crystalline InGaZnO4 (R3m) at a substitutional Hf doping level of 3.1×10²¹/cm³ (Ga-site fraction 25%), non-SOC calculation, crystal with distinct Ga and Zn layers, ordered array of charge-neutral dopants, undoped lattice constants from r2SCAN by LAK on r²SCAN geometries (remark: the same calculation in HSE06 missed its lab check) -> optical effective mass of electrons m*_opt 0.633 m_0, bare plasma frequency ωp 2.59 eV
gaseous ReF4 by ωB97M(2)//PBE0-D3(BJ) -> EBS(MS = 1/2) − E(S = 3/2) 18.5 kJ/mol
4H-silicon carbide, silicon-site titanium neighboring interstitial carbon, 4H polytype, charge 0, Cs symmetry, local vibrational mode: the 2nd highest of 3, an asymmetric Si-C-Ti stretch by HSE06 at r²SCAN's lattice (remark: may lie within the host's longitudinal optical band) -> harmonic wavenumber ν̃ 998 1/cm
amorphous InGaZn4O7 with an amorphous HfO2 overlayer, Zn atom (bonded to 4 O at 1.95 to 2.06 Å; 3.2 Å from the defect's centre; 1.8 Å into the amorphous InGaZn4O7 from the interface) at an O vacancy with added 2 H (charge +4; 1.2 Å into the amorphous InGaZn4O7 from the interface) in a stack by HSE06 ΔSCF (remark: atoms' shifts narrowly missed their lab check; one small model of the interface; includes a wider rearrangement of the stack; the passivant doesn't stay bonded at the defect) -> Zn 2p BE shift (reference: mean peak position inside the amorphous InGaZn4O7, defect absent) 0.42 eV
pristine molybdenum (110) substrate, Cl atom (in Cl2Ti; bonded to Ti, and to Mo of the surface; one of 2 alike) of reacted TiCl4 (split into Cl2Ti (on Mo) and 2 × Cl (on Mo)), surface coverage 0.89 nm⁻² by r²SCAN ΔSCF on r²SCAN+rVV10 geometries (remark: not checked against measurements; other products may be lower) -> ΔBE(Cl 2p3/2) vs. Cl bonded to Ti in TiCl4(g) (adsorbate-free surface work function Φ added) -2.40 eV, Cl 2p3/2 initial-state shift vs. Ti-bound Cl in TiCl4(g), adsorbate-free surface work function added -0.05 eV, final-state term of ΔBE(Cl 2p3/2) vs. Cl bonded to Ti in gas-phase TiCl4, after adding the work function Φ of the adsorbate-free surface -2.35 eV
gaseous MnOF, name: fluorooxomanganese by ωB97X-D3(BJ) -> Hirshfeld partial charge on manganese 0.66 e, Hirshfeld partial charge on oxygen -0.32 e, Hirshfeld partial charge on fluorine -0.34 e, Hirshfeld spin density on Mn 4.59, Hirshfeld spin density on O -0.70, Hirshfeld spin density on F 0.10
interstitial F at the Σ5 (310)[001] symmetric tilt grain boundary in CsCl-type NiAl, 3.86 solute atoms per nm² by LAK + Landauer transport (remark: the same calculation in r2SCAN missed its lab check on pure metals' clean boundaries; the solute changed the boundary's structure) -> impurity-induced excess boundary resistance (resistance × area) 0.592 fΩ m², areal resistance 1.19 fΩ m², mean electron reflection probability 54.2 %, Landauer conductance per unit area 0.4567 ×10¹⁵ S/m²
orthorhombic HfO2(100) on amorphous Al2O3, Al atom (bonded to 5 O at 1.80 to 1.90 Å; 4.0 Å into the amorphous Al2O3 from the interface) in a stack by r²SCAN ΔSCF on HSE06 geometries (remark: atoms' shifts narrowly missed their lab check; one small model of the interface; the frozen core made Al's shifts 12% off in test molecules) -> Al 2p XPS peak shift towards higher binding energy from the average position inside the amorphous Al2O3 -0.28 eV
monoclinic Ga9Rh2 (No. 14), after r2SCAN structural relaxation, unit cell with b < a < c by r²SCAN + Boltzmann transport with a constant mean free path (remark: this method missed its lab check) -> directional mean of the ordinary Hall coefficient for ωcτ ≪ 1 at 295 K (RH < 0 for electrons) 1.52 ×10⁻¹⁰ m³/C
beta-gallium oxide (No. 12), oxygen-site arsenic, As off-center from the threefold O site adjoining two tetrahedrally coordinated Ga, charge state -1, at 1×10²⁰ defects cm⁻³, excluding scattering by free carriers by HSE06 (partly with r²SCAN force constants) + T-matrix and Boltzmann transport (remark: the same calculation in r2SCAN missed its lab check on dopants that give free carriers; the defect's scattering is probably a little low; the longest shear waves are probably too slow) -> mode-averaged phonon-defect scattering rate at 1 THz with only the interatomic force constants (IFCs) perturbed 1.7 ns⁻¹
hydroxylated monoclinic HfO2(-111), with 2.3 terminal OH and 2.3 bridging OH per nm², band of the skeletal bend at Mo bonded to five C and O (mixed with the skeletal bend at O bonded to C and Hf; skeletal bend at C bonded to Mo and O; the 3rd highest in wavenumber of 3 such; one mode per cell) at the reacting site after the step Mo(CO)6 → Mo(CO)5* + CO, 1.3 nm² cell by PBEsol (remark: such values missed their lab check in r2SCAN+rVV10; the product may have lower forms) -> band position (harmonic approximation) 541 1/cm
reaction Ru(C2H5)Cp(CO)2* → RuCp(CO)2* + C2H5* on Ru(0001) precovered with 10.1 O per nm², slab cell with a surface area of 1.59 nm² by r²SCAN+rVV10//rev-vdW-DF2 (remark: the same calculation in rev-vdW-DF2 missed its lab check on clean surfaces' barriers; it binds differently on the clean surface) -> transition-state destabilization relative to the clean surface, both energies referenced to the gas (positive = less stable) 2.32 eV
GaN(1-100) with an overlayer of Si3N4, Si atom (bonded to 4 N at 1.69 to 1.77 Å; 5.4 Å into the amorphous Si3N4 from the interface) in a stack by r²SCAN ΔSCF on HSE06 geometries (remark: atoms' shifts narrowly missed their lab check; one small model of the interface; the frozen core made Si's shifts 12% too large in test molecules) -> Si 2p XPS peak shift towards higher binding energy from the average position inside the amorphous Si3N4 0.05 eV
amorphous 4:1:1 indium-gallium-zinc oxide, O atom (bonded to 4 In at 2.12 to 2.31 Å), no defects, quench #1 by HSE06 on r²SCAN geometries (remark: such values missed their lab check; a learned potential made the glass) -> ¹⁷O NMR quadrupolar coupling parameter C_Q 2.83 MHz
gas-phase dissociative electron attachment e⁻ + Ta(NtBu)(NH2)2 → Ta(NtBu)(NH2) + NH2⁻ by ωB97M-V//ωB97X-D3(BJ) (remark: not checked against measurements) -> thermochemical reaction threshold ΔE(0 K) 3.86 eV
α-cristobalite SiO2(101) with 4.9 single silanols per nm², C atom (in a molecule with no bond to the surface; bonded to 2 H, N and C; one of 2 alike) of intact adsorbed SiMe3(NEt2), coverage 0.61 per nm² by r²SCAN ΔSCF on r²SCAN+rVV10 geometries (remark: not checked against measurements) -> core-level C 1s binding-energy shift (relative to C bonded to 2 H, N and C in gaseous SiMe3(NEt2)) -0.02 eV, initial-state part of the C 1s shift (relative to C bonded to 2 H, N and C in gaseous SiMe3(NEt2)) 0.68 eV, final-state (screening) part of the C 1s shift (relative to C bonded to 2 H, N and C in gaseous SiMe3(NEt2)) -0.70 eV
orthorhombic titanium diphosphide (No. 62) by rev-vdW-DF2 (remark: not checked against measurements) -> free energy of formation from the elements (solid Ti + black phosphorus) at 200 °C, harmonic approximation -0.856 eV/atom, free energy of formation from the elements (solid Ti + black phosphorus) at 300 °C, harmonic approximation -0.850 eV/atom, free energy of formation from the elements (solid Ti + black phosphorus) at 400 °C, harmonic approximation -0.845 eV/atom
CuZr2S4 (Fd-3m), r2SCAN structure by PBEsol -> G/A (ballistic) across (001) 0.319 ×10¹⁵ S/m², G/A (ballistic) across (110) 0.345 ×10¹⁵ S/m², G/A (ballistic) across (111) 0.356 ×10¹⁵ S/m²
YAG (YAG), yttrium-site tantalum by G0W0@r²SCAN + r²SCAN relaxation energies (remark: spin-orbit coupling matters here, and is left out; less sure for a partly filled d or f shell; the host's gap may be too narrow; not converged with the cell's size; not checked against measurements) -> E(+2/+1) - E_VBM 3.93 eV
bare Nb(110), etch step CCl4(g) → CCl (on 4 Nb) + 3 Cl (each on 3 Nb) (CCl4 breaking its C-Cl bond), 1.23 nm² cell by r²SCAN+rVV10 -> ΔE_ZPE for the reaction, from isolated reactants to product -0.02 eV
organosilicate glass (SiCOH) with one methyl group to each Si (modelled as Si22C22O33H66), one He atom, at one cell's bottleneck, centred 1.64 Å from the nearest atom of the undisturbed glass, closest contact He to H 2.29 Å by r²SCAN on r²SCAN+rVV10 geometries (remark: not checked against measurements; the glass is a bond-switching model; the top is approximate, as no saddle converged) -> activation energy of permeability (peak of the lowest-barrier path across the glass, gas-phase reference) 0.13 eV, diffusion activation energy ED (maximum along the most favourable pathway through the glass, measured from the most stable site) 0.13 eV
tungstenite (tungsten disulfide) (No. 194), tungsten-site ruthenium by r²SCAN+rVV10 -> net atomic charge of Ru from Bader analysis, defect charge state +1 0.63 e, net atomic charge of Ru from Bader analysis, defect charge state 0 0.59 e, net atomic charge of Ru from Bader analysis, defect charge state -1 0.60 e
Σ17 (223)[1-10] symmetric tilt boundary of a diamond-cubic carbon bicrystal by r2SCAN (remark: a lower structure may exist) -> shortest C–C interatomic distance 1.46 Å
amorphous In-Ga-Zn oxide (In:Ga:Zn = 1:1:4), O atom (neighbours Zn at 1.95 Å (which has 3 O), Zn at 1.98 Å (4 O), Zn at 1.99 Å (4 O), In at 2.24 Å (6 O); 3.02 Å from the defect) at an O vacancy (charge +1; the missing O was bonded to 1 In and 2 Zn; nearest metals Zn at 1.6 Å, Zn at 1.7 Å, Zn at 2.7 Å, In at 3.0 Å and In at 3.1 Å) by HSE06 on r²SCAN geometries (remark: a learned potential made the glass; it may ionize in a larger cell; this form is never the stable one in HSE06) -> atomic s spin population ρs in the PAW sphere 0.009 electrons, p-projected spin density integrated over the atomic PAW sphere 0.056 electrons